We ran r2SCAN+rVV10 on Ta3SiTe6 (Pnma) and found that its elastic constant C44 is 12.3 GPa, its elastic constant C55 is 54.1 GPa and its elastic constant C66 is 11.4 GPa.
We ran r2SCAN+rVV10 on ordered AgBr₁.₅Cl₀.₅ (#6) and found that its electronic DOS at the Fermi energy is 0.47 per eV per atom.
When C₂₀H₁₄CuO₁₀ (#2) is calculated with r2SCAN+rVV10, the electron effective mass along [1−10] is 4.0 mₑ.
When Bi₂NSbSr₆ (#14) is calculated with r2SCAN shifted to the HSE06 gap + SOC, the refractive index at 589 nm in a direction 51° from the a axis is 3.56, the refractive index n along [010] at λ = 589 nm is 3.80 and the refractive index at 589 nm at 16° to the c axis is 3.86.
We ran r²SCAN on ordered Ba₀.₇₅Sr₀.₂₅ (#123) and found that its R(450 nm) is 48 %, its R(550 nm) is 52 %, its R(633 nm) is 54 % and its R(650 nm) is 55 %.
We ran r2SCAN shifted to the HSE06 gap on Bi₄La₂O₉ (#5) and found that its theoretical offset of the absorption onset above the band gap is 0.39 eV, its optical absorption edge at 10 μm⁻¹ (direct transitions only) is 3.65 eV, its optical absorption coefficient for vertical transitions at a wavelength of 589 nm is 0.00 per μm and its theoretical maximum power conversion efficiency of a 0.5 μm thick solar cell from direct absorption is 6.7 %.
When HfTi₂Zn₃ (#164) is calculated with r²SCAN, the plasma energy ħω_p is 2.04 eV, the rms band velocity at the Fermi level is 3.33 ×10⁵ m/s, the ρ·λ is 40.8 ×10⁻¹⁶ Ω m², the smallest intraband plasma frequency is 2.03 eV, the largest intraband plasma frequency is 2.06 eV and the electrical resistivity times electron mean free path (ρ·λ) for transport along the best axis is 40.7 ×10⁻¹⁶ Ω m².
When Ag₈Al₃La₃ (#12) is calculated with r²SCAN, the unscreened Drude ħω_p is 3.29 eV, the lowest principal unscreened plasma frequency is 2.63 eV, the lowest plasmon energy ħω_pl is 10.85 eV, the −ε1/ε2 at 633 nm is 0.38, the fraction of incident sunlight absorbed by an opaque specimen is 37 % and the visible light transmission (VLT) through a 10 nm film is 29 %.
When C₃Ge₃Sc₄Ta₂ (#15) is calculated with r²SCAN, the plasma energy ħω_p is 2.76 eV, the rms band velocity at the Fermi level is 3.80 ×10⁵ m/s, the ρ·λ is 25.8 ×10⁻¹⁶ Ω m², the smallest intraband plasma frequency is 1.66 eV, the largest intraband plasma frequency is 3.39 eV and the electrical resistivity times electron mean free path (ρ·λ) for transport along the best axis is 17.7 ×10⁻¹⁶ Ω m².
We ran r²SCAN on Cu₄NbTi (#71) and found that its mean atomic volume is 13 Å^3/atom.
When Na₂P₂Se₆Tl₂ (#12) is calculated with r2SCAN+rVV10, the theoretical direct band gap with SOC is 1.60 eV.
When C₁₄H₁₀Br₂Cu₂N₄ (#15) is calculated with r2SCAN+rVV10, the hull distance is 246 meV per atom, the atomization energy per atom is 5.07 eV atom⁻¹ and the density ρ is 2.28 g/cm3.